Calculated properties

crystal; case; theory; remark; result
amorphous mixed oxide of indium, gallium and zinc in the atomic proportions 2:1:2; "Ga atom (bonded to 4 O; 2.98 Å from the defect) at interstitial H (charge -1; as H on metal; nearest metals Zn at 1.7 Å, Zn at 1.8 Å, In at 3.0 Å, Ga at 3.0 Å and In at 3.2 Å)"; r2SCAN meta-GGA; "such values missed their lab check; a learned potential made the glass; usually not the lowest form at this charge"; "⁷¹Ga quadrupolar coupling constant C_Q 14.7 MHz; quadrupolar asymmetry 0.82"
gallium zinc oxide (amorphous, 5 Ga per 1 Zn); Ga atom (bonded to 4 O at 1.82 to 1.87 Å) (the higher in coupling of 2 such), defect-free, quenched sample 7; r2SCAN with semicore states; "such values missed their lab check; a learned potential made the glass"; ⁷¹Ga quadrupolar coupling constant C_Q 19.5 MHz
indium gallium oxide (amorphous, 2 In per 1 Ga); "Ga atom (bonded to 5 O; 3.35 Å from the defect) at an O vacancy (charge +2; the missing O was bonded to 4 In; nearest metals In at 2.1 Å, In at 2.2 Å, In at 2.4 Å, In at 2.7 Å and In at 3.2 Å)"; HSE06 on r2SCAN geometries; "such values missed their lab check; a learned potential made the glass"; ⁷¹Ga quadrupolar coupling constant C_Q -26.5 MHz
amorphous In-Ga-Zn oxide (In:Ga:Zn = 1:4:1); Ga atom (bonded to 5 O at 1.87 to 2.05 Å), defect-free, quenched sample 5; LAK on r2SCAN geometries; "such values missed their lab check; a learned potential made the glass; the sign means little, as η is near 1"; ⁷¹Ga quadrupolar coupling constant C_Q -5.3 MHz
amorphous In-Ga-Zn oxide (In:Ga:Zn = 5:1:3); "Ga atom (bonded to 4 O; 3.16 Å from the defect) at an O vacancy (charge 0; the missing O was bonded to 2 In, 1 Ga and 1 Zn; nearest metals In at 1.7 Å, In at 1.9 Å, Zn at 2.6 Å, Ga at 3.2 Å and Ga at 3.3 Å)"; HSE06 on r2SCAN geometries; "such values missed their lab check; a learned potential made the glass"; ⁷¹Ga quadrupolar coupling constant C_Q 15.6 MHz
amorphous mixed oxide of indium, gallium and zinc in the atomic proportions 2:3:1; "Ga atom (bonded to 5 O; 3.97 Å from the defect) at an O vacancy (charge +2; the missing O was bonded to 4 In; nearest metals In at 2.0 Å, In at 2.3 Å, In at 2.3 Å, In at 2.4 Å and Ga at 3.8 Å)"; HSE06 on r2SCAN geometries; "such values missed their lab check; a learned potential made the glass; includes a lasting rearrangement of the glass; the sign means little, as η is near 1"; ⁷¹Ga quadrupolar coupling constant C_Q -14.8 MHz
amorphous In-Ga oxide (In:Ga = 1:1); "Ga atom (bonded to 4 O; 3.19 Å from the defect) at an O vacancy with one H 2.5 Å away (charge -1; as H on metal; the missing O was bonded to 3 In; the metals nearest to the vacant site are In at 1.6 Å, In at 1.9 Å, In at 2.2 Å, Ga at 3.2 Å and In at 3.5 Å)"; r2SCAN meta-GGA; "such values missed their lab check; a learned potential made the glass; metals trap two of the electrons, and in HSE06 such forms are almost never as stable as charge +1"; "⁷¹Ga quadrupolar coupling constant C_Q 19.2 MHz; quadrupolar asymmetry 0.42"
indium gallium oxide (amorphous, 1 In per 5 Ga); "Ga atom (bonded to 4 O; 3.12 Å from the defect) at an O vacancy with one H 4.1 Å away (charge +1; as H on metal; the missing O was bonded to 3 Ga; the metals nearest to the vacant site are Ga at 2.2 Å, Ga at 2.6 Å, Ga at 2.9 Å, Ga at 3.1 Å and Ga at 3.1 Å)"; LAK on r2SCAN geometries; "such values missed their lab check; a learned potential made the glass"; ⁷¹Ga quadrupolar coupling constant C_Q -16.8 MHz
amorphous mixed oxide of indium, gallium and zinc in the atomic proportions 4:1:1; "Ga atom (bonded to 4 O; 3.76 Å from the defect) at an O vacancy holding one H (charge -1; as H on metal; the missing O was bonded to 3 In; nearest metals In at 1.4 Å, In at 2.2 Å, In at 2.6 Å, In at 3.6 Å and Ga at 3.8 Å)"; LAK on r2SCAN geometries; "such values missed their lab check; a learned potential made the glass; metals trap two of the electrons, and in HSE06 such forms are almost never as stable as charge +1; includes a lasting rearrangement of the glass"; ⁷¹Ga quadrupolar coupling constant C_Q -10.2 MHz
amorphous mixed oxide of indium, gallium and zinc in the atomic proportions 1:3:6; "Ga atom (bonded to 4 O; 3.59 Å from the defect) at interstitial H (charge -1; as H on metal; nearest metals Zn at 1.7 Å, Ga at 1.9 Å, Zn at 2.1 Å, Ga at 2.4 Å and Zn at 2.9 Å)"; HSE06 on r2SCAN geometries; "such values missed their lab check; a learned potential made the glass; usually not the lowest form at this charge"; ⁷¹Ga quadrupolar coupling constant C_Q -9.6 MHz
amorphous mixed oxide of indium, gallium and zinc in the atomic proportions 3:2:1; Ga atom (bonded to 4 O at 1.81 to 1.88 Å), defect-free, quenched sample 3; LAK on r2SCAN geometries; "such values missed their lab check; a learned potential made the glass; the sign means little, as η is near 1"; ⁷¹Ga quadrupolar coupling constant C_Q -12.2 MHz
gallium zinc oxide (amorphous, 1 Ga per 1 Zn); Ga atom (bonded to 4 O at 1.80 to 1.90 Å) (the lower in coupling of 2 such), defect-free, quenched sample 4; r2SCAN with semicore states; "such values missed their lab check; a learned potential made the glass"; ⁷¹Ga quadrupolar coupling constant C_Q -13.1 MHz